FrRb2Ag3As2 (R-3m); PET-MAD-S 1.6 (machine-learned potential); second-order elastic constant C44: 12.93 GPa; Hill-averaged Poisson ratio: 0.311; longitudinal sound speed in the polycrystalline material: 2.514 km/s; aggregate shear-wave velocity V_S: 1.317 km/s; Debye temperature (elastic): 138.4 K
chalcopyrite zinc germanium nitride; PET-OMat-S+D3(BJ) (machine-learned potential); second-order elastic constant C44: 138.7 GPa; Hill-averaged Poisson ratio: 0.260; longitudinal sound speed in the polycrystalline material: 7.018 km/s; aggregate shear-wave velocity V_S: 3.996 km/s; Debye temperature (elastic): 586.7 K
In2Ga3P4Sb (R3m); PET-MAD-S 1.6 (machine-learned potential); second-order elastic constant C44: 32.34 GPa; Hill-averaged Poisson ratio: 0.271; theoretical Vickers hardness (H_v, empirical model): 5.309 GPa; longitudinal sound speed in the polycrystalline material: 4.869 km/s; aggregate shear-wave velocity V_S: 2.730 km/s; Debye temperature (elastic): 313.2 K
Si5GeSn4 (R3m); GFN1-xTB (tight binding); second-order elastic constant C44: 22.22 GPa; Hill-averaged Poisson ratio: 0.339; theoretical Vickers hardness (H_v, empirical model): 3.603 GPa; longitudinal sound speed in the polycrystalline material: 4.764 km/s; aggregate shear-wave velocity V_S: 2.350 km/s; Debye temperature (elastic): 263.7 K
NaSrP (R-3m); PET-OMat-S (machine-learned potential); second-order elastic constant C44: 17.18 GPa; Hill-averaged Poisson ratio: 0.249; longitudinal sound speed in the polycrystalline material: 4.640 km/s; aggregate shear-wave velocity V_S: 2.681 km/s; Debye temperature (elastic): 284.7 K
La2Cu2GeSn (P-6m2); PET-OMat-S (machine-learned potential); second-order elastic constant C44: 39.23 GPa; Hill-averaged Poisson ratio: 0.283; longitudinal sound speed in the polycrystalline material: 4.087 km/s; aggregate shear-wave velocity V_S: 2.248 km/s; Debye temperature (elastic): 259.9 K
Mg3Hg2Se5 (R3m); PET-OMAD-S (machine-learned potential); second-order elastic constant C44: 11.42 GPa; Hill-averaged Poisson ratio: 0.379; longitudinal sound speed in the polycrystalline material: 3.480 km/s; aggregate shear-wave velocity V_S: 1.537 km/s; Debye temperature (elastic): 171.8 K
La3AsO6 (R-3); SevenNet-l3i5 (machine-learned potential); second-order elastic constant C44: 34.47 GPa; highest Γ-point phonon frequency of the simulation cell: 471.1 cm-1; Hill-averaged Poisson ratio: 0.357; longitudinal sound speed in the polycrystalline material: 5.095 km/s; aggregate shear-wave velocity V_S: 2.405 km/s; Debye temperature (elastic): 313.6 K